First-principles data

## ferroelectric orthorhombic HfO2, Sc substituting for Hf (Sc_Hf), charge 0, spin 1/2, about C1 symmetry, nucleus: Hf with 7 O at 2.03 to 2.24 Å, 2.24 Å from the atom with the most spin
r2SCAN on HSE06 geometries results
remark: a lower, rearranged state exists; the electron may be partly the host's own
local spin population from Voronoi analysis: -0.010 electrons

## cubic Y2O3 in Ia-3, Ca on Y's site next to Hf on Y's site, charge +1, spin 1/2, on the Y site with 6 O at a mean 2.28 Å and the Y site with 6 O at a mean 2.28 Å, about C1 symmetry, nucleus: Ca with 6 O at 2.34 to 2.51 Å, part of the defect, 2.51 Å from the atom with the most spin
DD-PBE0 on HSE06 geometries results
remark: the isotropic part lacks core polarization
⁴³Ca Fermi contact coupling: 0.60 MHz
anisotropic ⁴³Ca hyperfine constant b (A∥ = a + 2b): -0.56 MHz

## a-In-Ga-O (cation ratio In:Ga = 2:1), In atom (neighbours O at 2.13, 2.16, 2.19 and 2.20 Å; H at 1.83 Å; nearest metal Ga at 3.04 Å; 1.82 Å from the defect) at an O vacancy holding one H (charge -1; as H on metal; the missing O was bonded to 4 In; nearest metals In at 2.0 Å, In at 2.2 Å, In at 2.4 Å, In at 2.6 Å and Ga at 3.4 Å)
HSE06 ΔSCF on r2SCAN geometries results
remark: not checked against measurements; a learned potential made the glass; it may ionize in a larger cell; metals trap two of the electrons, and in HSE06 such forms are almost never as stable as charge +1; includes a lasting rearrangement of the glass; without the cell's charged background, about 0.2 eV higher per unit of positive charge
XPS chemical shift ΔEb of the In 3d level relative to its mean in the defect-free film: 0.60 eV

## alpha-GaN, F substituting for N adjacent to In substituting for Ga (F_N–In_Ga), spin-1/2 center with charge +1, near-Cs symmetry
DFT-HSE06 results
remark: this charge is never the stable one
net spin magnetization summed over all F sites: 0.14 electrons
net spin magnetization summed over all Ga sites: 0.16 electrons
net spin magnetization summed over all In sites: 0.32 electrons
net spin magnetization summed over all N sites: 0.38 electrons

## the gas-phase oxidative addition Ir(acac)(CO)2 + H2S → IrH(acac)(SH)(CO)2, acac: acetylacetonate
ωB97X-D3(BJ) results
activation entropy ΔS‡ at 298 K and 1 bar for the singlet pathway from isolated reactants: -140.4 J/(mol K)
ZPE correction to the singlet barrier height measured from the isolated reactants: -1.0 kJ/mol

## amorphous In-Zn oxide (In:Zn = 5:1), In atom (neighbours O at 2.06, 2.11, 2.13 and 2.17 Å; H at 1.89 Å; nearest metal Zn at 2.99 Å; 1.89 Å from the defect) at an O vacancy holding one H (charge +1; as H on metal; the missing O was bonded to 3 In and 1 Zn; nearest metals In at 2.1 Å, In at 2.2 Å, In at 2.6 Å, Zn at 3.3 Å and In at 3.4 Å)
DFT-r2SCAN results
remark: not checked against measurements; a learned potential made the glass; without the cell's charged background, about 0.2 eV higher per unit of positive charge; with the core hole its sign may differ
In 1s binding energy shift in the initial-state approximation, relative to the In mean in the pristine film: 0.29 eV
initial-state contribution to the In 1s binding energy shift, referenced to the same atom with no defect present: 0.29 eV

## dissociation of adsorbed cyclo[CH(SiI)CHCHCHCH] into adsorbed Cp and adsorbed SiI on Si/Ti-terminated C54 TiSi2(131), with axes a < b < c
RPBE//rev-vdW-DF2 results
Ea from the adsorbed reactant: 0.79 eV

## the first transition state in the aqueous cleavage of the Y-O bond of Y(OH)F(H2O)-OY(OH)2(H2O) (a cluster model of Y2O3) by F⁻, 3 further explicit waters, etchant at 1 mol/L, a path on which the metal first binds the new group; at this point: Y-F forms
B3LYP-D4/C-PCM results
length of the forming Y–F bond: 2.907 angstrom

## (10-10) face of beta-Si3N4 carrying 4.5 NH2 and 4.5 NH groups per square nanometer, etch step (*N)3Si(NH2) + HF(g) + NH3(g) → (*N)2SiF(NH2) + *NH + NH3(g) (HF breaking the Si-N back bond, with NH3 as the proton's relay), periodic slab with a lateral area of 1.32 nm²
r2SCAN+rVV10 results
remark: not checked against measurements
E_coads (both molecules before reaction, negative when bound): -1.47 eV
reaction energy from separated reactants to separated products: -0.60 eV
ΔEr for the most favorable site identified (isolated reactants → isolated products): -0.85 eV

## Ge(100)-(2×1), with one H on each dimer atom, etch step (*Ge)2(*GeH)GeBr + HBr(g) → (*Ge)2GeBr2 + *GeH2 (HBr breaking the Ge-Ge dimer bond), 1.28 nm² cell
r2SCAN+rVV10 results
interatomic distance between the newly bonded Ge and Br atoms in the product: 2.38 angstrom
interatomic distance between the newly bonded Ge and H atoms in the product: 1.55 angstrom

## O vacancy occupied by a single H atom in amorphous In-Hf-Zn-O (In:Hf:Zn = 3:1:2), average over sites
DFT-r2SCAN results
remark: a learned potential made the glass; not checked against measurements
reaction energy per H for filling the vacancy from H2 gas (negative = favorable), charge state 0 when empty and +1 when filled, Fermi level at the CBM: -0.56 eV
reaction energy per H for filling the vacancy from H2 gas (negative = favorable), charge state +2 when empty and +1 when filled, Fermi level at the CBM: -0.27 eV

## 2H-WSe2 (P63/mmc) with Hf on 4.17% of the W sites (6.7×10²⁰ cm⁻³), bulk layered crystal, periodic array of neutral dopants, at the undoped r2SCAN+rVV10 lattice, no spin-orbit coupling
LAK on r2SCAN+rVV10 geometries results
remark: not checked against measurements
energy of the lowest split conduction-band-edge level in the doped crystal relative to the undoped edge: -0.011 eV
spectral weight carried by the lowest level arising from the conduction-band-edge splitting: 37 %
conduction band edge shift ΔEc on doping (second-lowest split level): 0.051 eV
spectral weight of the first excited sublevel of the split conduction band minimum (CBM): 29 %
doping-induced shift of the third-lowest CBM sublevel: 0.124 eV
weight of the third-lowest level split from the CBM: 29 %

## phosphorus substituting for silicon with added hydrogen close to the interface between SiO2 and Si(001), d_int = 3.7 Å (in Si, from interface #1)
DFT-HSE06 results
remark: one site in one model; its depth differs with its charge; not checked against measurements
binding energy Eb (> 0 if bound) with respect to the H interstitial 7.1 Å deep in Si, for EF at the Si VBM: -0.19 eV

## a bilayer of GaSe-type Ga2SeTe (Se-Ga-Ga-Te from the bottom) on SnSe2 with its upper layer shifted 5/6 of the cell's long diagonal from AbC CbbC stacking, sites lettered from the bottom, anions in capitals, strained to a common lattice, AbC AccA is at 1/3
r2SCAN+rVV10 results
remark: not checked against measurements
energy relative to AbC AccA stacking: 51.25 meV per unit cell
vdW gap d_vdW (atomic plane to atomic plane): 3.617 angstrom
electrostatic potential jump from the vacuum below to the vacuum above: 394.6 mV

## m-HfO2(-111) fluorinated to 18.3 F per nm², reaction Hf* + 4 F* + 2 Si(CH3)3(OCH3)(g) → Hf vacancy + HfF2(OCH3)2(g) + 2 SiF(CH3)3(g) at a top Hf atom (originally bonded to 6 F; already out on the surface, 6.3 Å from its lattice site), on a reconstructed surface, cell area 1.31 nm²
HSE06-D3(BJ)//r2SCAN+rVV10 results
remark: r2SCAN+rVV10 missed its lab check on which materials etch; the surface has many rebuilt forms, and lower ones may exist; the surface is metastable, as it has a lower form
overall reaction energy, normalised to the number of atoms removed: 2.16 eV

## c-BN, C substituting for B adjacent to Mg substituting for B (C_B–Mg_B), q = 0, point group Cs
PBEsol at r2SCAN's lattice results
d_min(C–N) at the defect: 1.431 angstrom

## amorphous indium gallium zinc oxide with an atomic ratio of In:Ga:Zn = 4:1:1, O atom (bonded to 2 In, 1 Ga and 1 Zn; 3.16 Å from the defect) at interstitial H (charge -1; as a hydroxyl; nearest metals In at 2.4 Å, Ga at 2.5 Å, In at 2.5 Å, In at 2.6 Å and Zn at 2.7 Å)
HSE06 on r2SCAN geometries results
remark: such values missed their lab check; a learned potential made the glass; it may ionize in a larger cell; metals trap two of the electrons, and in HSE06 such forms are almost never as stable as charge +1; includes a lasting rearrangement of the glass
nuclear quadrupole coupling constant C_Q of ¹⁷O: 1.73 MHz

## PbZrO3 in Pbam, Co on Pb's site, on the 4g site with 4 O neighbours at a mean 2.50 Å
r2SCAN with HSE06 band edges results
remark: this method missed its lab check on levels
ZPL of the conduction-band-to-defect transition (initial charge state +1): 2.26 eV
lattice relaxation energy for electron capture by the +1 charge state: 0.89 eV
mean phonon energy Eph for capture of an electron by the +1 charge state: 59 meV
lower-bound Huang-Rhys factor for capture of an electron by the defect with charge +1: 15.1
classical energy barrier to non-radiative electron capture by the defect in charge state +1: 0.53 eV
emission FWHM at 300 K for electron capture in charge state +1: 0.60 eV

## gas-phase dissociation Hf(SiH3)(NMe2)3⁺ → Hf(SiH3)(NMe2)2 + NMe2⁺ (rearranged)
ωB97M-V//ωB97X-D3(BJ) results
remark: not checked against measurements
dissociation energy at 0 K: 2.65 eV

## Cu2O in Pn-3m, C on Cu's site
DFT-HSE06 results
remark: a further charge may be stable
lowest stable defect charge state: -1 e

## one Cr adatom at the triangular-microfaceted B step of the Ru(0001) surface
transition-state theory on PBEsol results
remark: the same calculation in r2SCAN+rVV10 missed its lab check on barriers; functionals disagree on its spin
hop frequency per pathway along the bottom of the step at 25 °C: 1.4e+08 s⁻¹
hop frequency per pathway along the bottom of the step at 100 °C: 8.5e+08 s⁻¹
hop frequency per pathway along the bottom of the step at 250 °C: 6.7e+09 s⁻¹
hop frequency per pathway along the bottom of the step at 400 °C: 2.1e+10 s⁻¹

## reaction Sc(Me-amd)Cp2* → ScCp2* + Me-amd* on Sc/Si-terminated ScSi(010) (axes c < a < b), Me-amd: N,N'-dimethylacetamidinate
optB88-vdW//rev-vdW-DF2 results
remark: the same calculation in rev-vdW-DF2 missed its lab check
transition-state energy relative to the gas-phase reactant: -1.95 eV

## carbon atom adsorbed on the (0001) surface of titanium, C coverage 1.9 atoms/nm², lowest-energy site
rev-vdW-DF2 results
remark: this method missed its lab check on pure metals; magnetic, but relaxed without spin
ΔE_ads(C) vs. CH4(g) − 2 H2(g) (< 0 exothermic): 0.39 eV

## titanium aluminum nitride TiAlN2 in I41/amd, S bound to the Ti vacancy
r2SCAN+rVV10 on rescaled r2SCAN geometries results
remark: not checked against measurements; the small cell strains the interstitial, raising its energy; the lone vacancy reconstructs, with one Al atom moved from its own site to a site of Ti
log10 of the vacancy concentration per host atom required to trap 50% of the S at 100 °C: -20.1
log10 of the vacancy concentration per host atom required to trap 50% of the S at 400 °C: -11.1
log10 of the vacancy concentration per host atom required to trap 50% of the S at 800 °C: -6.9